Computed values

crystal; space group; system; functional; remark; result
Zr(C2H5)Cl3 adsorbed on Al-terminated D023-ZrAl3(110); -; -; RPBE//rev-vdW-DF2; the same calculation in rev-vdW-DF2 missed its lab check; formation energy (against Zr(s), CH4(g), HCl(g) and H2(g)) -3.44 eV
Ge:Be (Fd-3m, [Be] = 6.8×10²⁰ cm⁻³, 1.56% of Ge sites); -; periodic arrangement of neutral dopant atoms, undoped bulk r2SCAN cell dimensions, without spin-orbit coupling, E_CBM evaluated at L; TASK on r2SCAN geometries; not checked against measurements; number of free holes per dopant 2
wurtzite Al0.67Sc0.33N with Y on 16.7% of the cation sites; -; (0001) film at -3% biaxial strain, one quasi-random Al24Sc16Y8N48 cell, uniform polarization reversal through the layered hexagonal structure; HSE06 on r2SCAN+rVV10 geometries; not checked against measurements; switching barrier 335.4 meV per formula unit
hydroxylated monoclinic HfO2(-111), with 2.3 terminal OH and 2.3 bridging OH per nm²; -; "band of the antisymmetric Hf-O stretch of O bonded to two Hf (mixed with the antisymmetric Hf-O stretch of O bonded to three Hf; one mode per cell) at the reacting site after the step O-H* + O-Hf(OH)3* → (O)2Hf(OH)2* + H2O (earlier: HfCl4 binds at O-H and loses Cl as HCl, then H2O replaces the grafted group's Cl with OH, releasing HCl (three times)), 1.3 nm² cell"; DFT-PBEsol; "not checked against measurements; the product may have lower forms; less sure, as it couples to atoms that were held"; infrared intensity (per cell, field normal to the surface) 19 km/mol
isolated V adatom on Pd(100); -; -; RPBE; "the same calculation in r2SCAN+rVV10 missed its lab check on barriers; the adatom is metastable, as it's lower once it enters or rearranges the surface; the program warned about an electronic state; the slab's magnetism may be an artefact"; "hopping diffusion barrier in the easiest direction 1.359 eV; barrier for exchange with a surface atom 0.036 eV"
amorphous gallium-zinc oxide (1:2 Ga:Zn); -; "O atom (bonded to 1 Ga and 3 Zn; 3.28 Å from the defect) at an O vacancy (charge +2; the missing O was bonded to 1 Ga and 2 Zn; nearest metals Zn at 1.8 Å, Ga at 1.9 Å, Zn at 2.2 Å, Ga at 3.1 Å and Zn at 3.4 Å)"; DFT-r2SCAN; "not checked against measurements; a learned potential made the glass; includes a lasting rearrangement of the glass; without the cell's charged background, about 0.2 eV higher per unit of positive charge; with the core hole its sign may differ"; "initial-state O 1s binding-energy shift (relative to its element's mean in the defect-free film) -0.03 eV; initial-state O 1s binding-energy shift (relative to the same atom without the defect) -0.03 eV"
wurtzite AlN; P63mc; Sc on Al's site next to interstitial H, charge 0, spin 1/2, about Cs symmetry, nucleus: N with 4 Al at 1.89 to 1.93 Å and 1 H at 2.09 Å, 2.09 Å from the atom with the most spin, mean of 2 alike; DFT-HSE06; this charge is never the stable one; "isotropic ¹⁴N hyperfine coupling a 12.1 MHz; axial ¹⁴N hyperfine coupling b (A∥ = a + 2b) 3.81 MHz; quadrupole coupling eQVzz/h of ¹⁴N 0.24 MHz; field-gradient asymmetry η 0.33; net spin on the atom (in its Voronoi cell) 0.068 electrons; net s spin on the atom (in its PAW sphere) 0.005 electrons"
bare β-Si3N4 (0001) surface; -; "C atom (in C5HF6O2; bonded to H and 2 C, and to Si of the surface) of reacted hexafluoroacetylacetone (enol) (split into C5HF6O2 (on N and Si) and H (on N)), θ = 0.67 nm⁻²"; PBEsol ΔSCF on r2SCAN+rVV10 geometries; "not checked against measurements; the surface is metastable, as it has a lower form; other products may be lower"; core-level C 1s binding-energy shift (relative to C bonded to H and 2 C in gaseous Hhfac) -1.49 eV
gaseous CoF(CO)2; -; name: dicarbonylfluorocobalt; G0W0@ωB97X-D3(BJ)//ωB97X-D3(BJ); not checked against measurements; "binding energy of occupied level 7 (counted from the highest, with levels of like energy grouped) 10.9 eV; binding energy of occupied level 8 (counted from the highest, with levels of like energy grouped) 11.4 eV; binding energy of occupied level 9 (counted from the highest, with levels of like energy grouped) 12.2 eV; binding energy of occupied level 10 (counted from the highest, with levels of like energy grouped) 12.4 eV; binding energy of occupied level 11 (counted from the highest, with levels of like energy grouped) 12.7 eV; binding energy of occupied level 12 (counted from the highest, with levels of like energy grouped) 12.9 eV"
ordered In0.5Ga0.5As; -; Ga recoil, CuAu ordering of the zinc blende lattice, 4-fold coordinated by As, 144-atom cell, 0 K, [0.79 -1 -0.08] recoil 30° away from the closest bond, line 0.6 Å from the Ga atom 4.1 Å ahead, one 13.1 eV event; r2SCAN molecular dynamics; -; "closest Ga-In approach in the cell 2.39 Å; closest In-In approach in the cell 3.12 Å"
HfSiO4; I41/amd; Cu on Hf's site, net spin 2 μB at charge -1 and 1 μB at charge -2; DFT-r2SCAN; such values missed their lab check; emission width at 0 K (electron capture at charge -1) 0.53 eV
SiO2 layer on Si(110); -; Si dangling bond (backed by three Si, a centre of the Pb family) with added OH near the interface, Si side of interface 2, d = 0.8 Å; DFT-r2SCAN; "one site in one model; the site was built around H, so may be tight; a lower structure may be missing; not checked against measurements"; "binding energy (positive if bound) relative to a free OH radical (charge 0 before and after) 4.40 eV; binding energy (positive if bound) relative to a free OH radical (Fermi level at the VBM of Si) 4.40 eV; binding energy (positive if bound) relative to a free OH radical (Fermi level at mid-gap of Si) 4.40 eV; binding energy (positive if bound) relative to a free OH radical (Fermi level at the CBM of Si) 4.40 eV"
α-gallium nitride; -; Mg_Ga–V_Ga complex, total magnetic moment 2 μB for q = +2 and 1 μB for q = +1; DFT-r2SCAN; "the same atoms are lower as another defect; one charge would lose its carrier to a band; from an extrapolated curve; such barriers missed their lab check, and real ones can be far lower"; "Marcus capture barrier (electron capture at charge +2) 2.06 eV; Marcus capture barrier (hole capture at charge +1) 0.15 eV"
α-alumina; -; Co_Al, net spin moment: 0 μB for charge 0, 1 μB for charge -1, metastable defect configuration for charge -1; HISS; "a lower electronic state was found; this method missed its lab check"; "transition level above valence band (0/-1) 4.17 eV; transition level below conduction band (0/-1) 5.28 eV"
ordered Ga0.125Al0.875N; Cm; Ir_Al, ordered-alloy cell, site 4b, N coordination number 4, mean interatomic distance to these N atoms 1.89 Å; DFT-HSE06; -; emission width at 300 K (electron capture at charge +1) 0.60 eV
AlPt; P213; freestanding 0.73-nm-thick (100)-oriented thin film, 6 atomic planes, top and bottom Al/Pt-terminated and truncated 0.92 Å above the next Al/Pt plane, ordered H adatoms on the top face at a coverage of 4.2 nm⁻², 300 K, in-plane transport along the better-conducting <100> axis; PBEsol + non-self-consistent spin-orbit coupling on rescaled r2SCAN geometries; not checked against measurements; "ballistic conductance per width (Fermi level shifted by -0.2 eV) 4.95 G₀/nm; ballistic conductance per width (Fermi level shifted by -0.1 eV) 3.97 G₀/nm; ballistic conductance per width (Fermi level shifted by +0.1 eV) 3.49 G₀/nm; ballistic conductance per width (Fermi level shifted by +0.2 eV) 3.35 G₀/nm"